Computed values

Calculations on AgSi23O48 in P1 with r2SCAN meta-GGA yield a shear modulus of 37 GPa and a Young's modulus of 83 GPa.
With r2SCAN meta-GGA, we obtain for GdZnIn in P6_3/mmc a net moment of 2.5 μB/atom.